At the HSE06-D3(BJ)//r2SCAN+rVV10 level, a neutral Zn atom on Ga's site in β phase of the clean GaAs(001)-c(4×4) surface (1.28 nm² surface cell) (remark: r2SCAN+rVV10 missed its lab check; its electronic state is in doubt; may include the trapping of the dopant's carrier) shows a segregation energy from the ninth atomic layer to the fifth atomic layer (negative if favourable) of -0.08 eV and a segregation energy from the ninth atomic layer to the seventh atomic layer (negative if favourable) of 0.00 eV.